Simulation summary

* monoclinic ZrO2, V_O–Cl_O pair, charge -2, spin 1/2, on the O site with 4 Zr at a mean 2.21 Å and the O site with 3 Zr at a mean 2.09 Å, about C1 symmetry, nucleus: Zr with 6 O at 2.08 to 2.28 Å, 3.28 Å from the atom with the most spin: PBEsol on HSE06 geometries (remark: not checked against measurements) ⁹¹Zr quadrupole coupling constant CQ 17.8 MHz